Calculated properties

r2SCAN+D3(BJ)-ATM run on ReMoS3Te [Pmn21, no. 31], 2D slab, 1L finished: cleaving energy = 0.39 J/m²
PBEsol run on AuCaSr2 [Pnma, no. 62], (0 1 0) surface, 15.5 Å thick layer finished: surface energy = 0.48 J/m²
HSE06 run on δ-tungsten mononitride [P-6m2, no. 187], Sr_W center, 1/18 substitution finished: substitutional energy = -0.90 eV
r2SCAN run on Ba2NbSnO6 [Fm-3m] (remark: doubtful: the cell and its end members may not have kept one structure) finished: BaSnO3–BaNbO3 mixing energy (Pm-3m endmembers as reference) = 75.81 meV/atom
PBEsol run on SrRuO3 (monostrontium ruthenate) [C2221, no. 20], neutral Va_Sr center (10-fold site), 40-atom cell, μi = μi(pure element) finished: E_f = 5.58 eV
PBEsol run on Bi2AuSb [R-3m, no. 166], (10-10) surface, 3.7 Å thick layer finished: work function φ = 4.32 eV
HSE12s run on RbNaCdO2 [C2/c], (001) surface, 4.8 Å film finished: computed direct gap Eg,dir = 2.479 eV
MACE-MPA-0 (machine-learned potential) run on Zn2BeTe3 [P3m1, no. 156], (11-20) surface, 8.4 Å thick layer finished: surface energy = 0.19 J/m²
HSEsol run on Co8P8Te5Se3 [P1, no. 1] finished: orientationally averaged effective hole mass (harmonic average) = 0.373 m₀, CoPSe–CoPTe mixing energy (Pbca endmembers as reference) = 21.59 meV/atom
mBEEF run on AlPt2MgBa [I-4m2, no. 119], Pd_Pt center, 1/10 substitution (remark: doubtful: it includes the strain energy of another functional's geometry) finished: substitutional energy = 0.48 eV
MACE-MPA-0 (machine-learned potential) run on Ni3CoGeSi3 [Pmm2, no. 25], Au_Ni center (10-fold site), 1/12 substitution finished: substitutional energy = 1.77 eV
r2SCAN+rVV10 run on Na2NiVF7 [Imma], neutral V-on-Ni antisite, 44-atom cell, from the pure elements (remark: not the ground state) finished: E_f = -2.72 eV
r2SCAN run on AgCu7 [Fmmm] finished: length of lattice vector a = 5.193 Å, length of lattice vector b = 7.226 Å, lattice constant c = 10.41 Å
r2SCAN run on YNi2Sb2, (100) film, about 9 Å thick (on the ordered crystal's own axes) finished: computed bandgap = 0.00 eV
r2SCAN run on Ir2LaSrGe4 [Amm2, no. 38], (0 1 0) surface, 11.0 Å thick layer finished: surface energy = 1.20 J/m²
SevenNet-0 (machine-learned potential) run on MoWTa2 [F-43m, no. 216], Ag_Mo center, 1/8 substitution finished: substitutional energy = 1.96 eV
PBEsol run on CrMoW [P4/nmm, no. 129] finished: V/N = 14.1 Å³/atom
MACE-MPA-0 (machine-learned potential) run on In2La3 [Immm, no. 71] finished: E_form = -0.42 eV per atom
rev-vdW-DF2 run on AlPtZr [P-62m, no. 189] (remark: doubtful: it includes the strain energy of another functional's geometry) finished: E_form = -1.07 eV per atom
MACE-MPA-0 (machine-learned potential) run on Ga2NiIr4Mg [P4/mmm, no. 123], neutral Ir_Ni center, 32-atom cell, μi = μi(pure element) finished: E_f = 1.03 eV
r2SCAN run on TlYSeTe [R3m, no. 160], neutral Se_i center, 28-atom cell, μi = μi(pure element) finished: E_f = 0.69 eV
r2SCAN run on Ga2GeSe [I-42d, no. 122], (1 1 0) surface, 6.1 Å thick layer finished: electron affinity = 4.62 eV
LDA run on ScAsS3 [Pnma, no. 62], Sn_As center, 1/8 substitution (remark: doubtful: the moment doesn't fit the electron count, so bands are partly filled on this k-mesh) finished: M_tot per cell = 0.742 μ_B, highest spin magnetic moment among all atomic sites = 0.198 μ_B
r2SCAN run on Ir3ZnGa2 [P4/mmm], (110) surface, 6.4 Å film finished: work function φ = 5.08 eV